DFT results

HSE06 predicts that GaInPSb in I212121 has a calculated smallest direct gap of 0.559 eV.
r²SCAN gives K3ScCl6 in R-3 (+1.6% uniaxial strain along [0001]) a strain-induced change in total energy of 0.422 meV atom⁻¹ and a stress along the uniaxial loading direction (positive for tension) of 0.278 GPa.
MGGAC predicts that Ba3As2P4N8O6 in P-1 has a me* of 0.68 m_e.
r²SCAN gives Ga5P3As2 in I-4m2 a density ρ of 4.633 g/cm^3, a mean nearest-neighbor separation of 2.386 Å, a cell length a of 3.914 Å, a unit cell dimension c of 27.67 Å and a mean Ga-site bond distance (CN = 4) of 2.397 Å.
PET-OMAD-S (machine-learned potential) gives Ag3PO4 in P-3m1 (+1% uniaxial strain along [11-20]) (remark: without LO-TO splitting) a top zone-centre optical mode of 967 cm⁻¹.
r²SCAN predicts that MgAu2ZnSn in P3m1 (remark: doubtful) has a DOS near EF (about ±0.2 eV) of 0.240 states/eV per atom.
PET-OMAD-S+D3(BJ) (machine-learned potential) gives CdI2-type SiS2 (pressure: 4.5 GPa) a directionally averaged lattice thermal conductivity κL at 300 K of 37.42 W/(m K), a lattice thermal conductivity perpendicular to the c axis at 300 K of 50.51 W/(m K), a phonon thermal conductivity along the c-axis at 300 K of 11.24 W/(m K) and an orientation-averaged phonon thermal conductivity at 300 K for isotopically pure material of 38.28 W/(m K).
LC-ωPBE predicts that Li3LaBi2 in P-3m1 has a calculated smallest direct gap of 4.978 eV.